formula, symmetry, functional, E_f [eV/atom]
AcZn2GeSi, I4mm, LDA, -0.44
H4MgNa2Pd, P4/mmm, r2SCANh, -0.30
BLi6N3, R-3c, PBE, -0.59
Li2Mn3NiO8, R-3m, r2SCAN+U, -1.95
Ag2GeLi2S4, Ccce, r²SCAN, -0.70
Cs2CoO3, Cmcm, HSE06, -1.28
Ge2Ni6Si, P-62m, PBE, -0.39
K2Li2S4Ti, P42/mcm, HSEsol, -1.50
Cl7MoRe, C2/m, r2SCAN+rVV10, -1.05
Cs2TlLuF6, Fm-3m, r2SCAN+rVV10, -3.36
Li2GeWO6, Pnn2, r²SCAN, -2.18
TaNbC2, Fd-3m, r²SCAN, -0.67
MoSbTe6Ti2, P-3m1, LDA, -0.48
Cu3LiO6Tc2, C2/m, r²SCAN, -1.31
FeSnW, F-43m, r2SCAN+rVV10, 0.31
BC2LiO6, I-42d, HSE06, -1.66
LaO6SbSr2, R-3, r2SCANh, -2.85
Cd2Mn3O8, C2/m, PBE+U, -1.66
CsCdBrCl2, P4/mmm, r2SCAN+rVV10, -1.73
LiAgVO4, Imma, r2SCAN+U, -1.74
BaCaFeO6Ru, R3, r²SCAN, -2.16
1T-Ta2CS2, P-3m1, r²SCAN, -1.06
LiMgO4V, Cmcm, r²SCAN, -2.73
MnNi2Zn, Fm-3m, r²SCAN, -0.28